Simulation summary

At the DFT-PBEsol level, the band of the symmetric Si-C stretch of CH3 bonded to Si (mixed with the symmetric Si-O stretch of O bonded to two Si; one mode per cell) at the reacting site before the step O-SiMe3* + [AlMe2(OiPr)]2 → O-Al2Me3(OiPr)2* + SiMe4 (earlier: SiMe3(NMe2) binds at O-H and loses NMe2 as HNMe2) on α-cristobalite SiO2(101) with 4.9 single silanols per nm² (1.6 nm² cell) shows a mean internuclear distance r of the bonds taking part in the stretch of 1.864 angstrom.